a-Si:H (10% H, H12Si108 cell), reaction Si-Si + NH3 → Si-NH2 + H-Si of one molecule with one Si-Si bond, at one 2.49 Å bond picked for a low transition state, with the attacked Si bonded to 4 Si, and the leaving Si to 4 Si at angles of 82°, 111° and 132° to the bond, at the transition state by r²SCAN+rVV10 (remark: a learned potential made the glass; the highest of 2 saddles) -> imaginary wavenumber with the rest of the glass held still 934 cm-1, distance from the attacked Si to the leaving Si 3.69 Å, distance from the attacked Si to the molecule's N 1.78 Å, distance from the molecule's N to the transferred H 1.43 Å, distance from the leaving Si to the transferred H 1.66 Å
a-In–Ga–Zn–O with cation ratio In:Ga:Zn = 3:1:2, Ga atom (bonded to 4 O; 3.35 Å from the defect) at an O vacancy holding one H (charge -1; as H on metal; the missing O was bonded to 1 In, 1 Ga and 2 Zn; nearest metals Zn at 1.9 Å, Ga at 1.9 Å, Zn at 2.4 Å, In at 3.2 Å and Ga at 3.4 Å) by HSE06 on r²SCAN geometries (remark: such values missed their lab check; a learned potential made the glass; it may ionize in a larger cell; metals trap two of the electrons, and in HSE06 such forms are almost never as stable as charge +1) -> quadrupole coupling C_Q of ⁷¹Ga -15.2 MHz
fluorinated monoclinic ZrO2(-111), with 18.0 F per nm², surface Zr atom (bonded to 3 F and 4 O; 2.7 Å below the surface's top heavy atom; one of 3 alike) by r²SCAN on r²SCAN+rVV10 geometries (remark: the surface is metastable, as it has a lower form) -> Bader charge of Zr (ground state) 2.70 e, Bader charge of Zr (with the core hole, counting its charge) 2.78 e
Ta (Im-3m), jump of one solute Re atom into a neighboring Ta vacancy, 2.86 Å jump with fractional vector 0.5, 0.5, 0.5 by r²SCAN + a wind-force scattering model (remark: this method missed its lab check; its sign is often wrong in transition metals) -> electron-wind coefficient K, the wind's effective charge times the resistivity (negative if pushed along the electron flow) (current along the jump) 104 μΩ cm